Formula & Space group & System & Method & Substitution energy [eV] \\
\hline
BaRh$_3$B$_2$ & P6/mmm, No. 191 & Fe$_{Rh}$, 1-in-18 replacement & HSE06 & 2.63 \\